crystal, case, method, remark, "radius of the largest interstitial hole, to the nearest nucleus [Å]"
the Σ11 (995)/(-3 -3 13)[1-10] asymmetric tilt grain boundary in diamond-cubic Si, -, r2SCAN meta-GGA, -, 2.65
Σ37 (750)[001] symmetric tilt grain boundary in bcc Ta, -, r2SCAN meta-GGA, -, 2.07
(21-33) twin boundary in hcp ruthenium, -, r2SCAN meta-GGA, -, 2.10
Σ39 (752)[-111] symmetric tilt grain boundary in fcc Al, -, r2SCAN meta-GGA, -, 2.25
twin boundary on the (321) plane in C11b WSi2, -, r2SCAN meta-GGA, -, 2.30
(112) twin boundary of C54-type TiSi2, with a the shortest axis and c the longest, r2SCAN meta-GGA, -, 2.14
Σ3 (441)/(225)[1-10] ATGB of CsCl-type IrAl, -, r2SCAN meta-GGA, -, 2.16
the Σ9 (111)/(-1-15)[1-10] asymmetric tilt grain boundary in rock-salt HfN, -, r2SCAN meta-GGA, a lower structure may exist, 2.16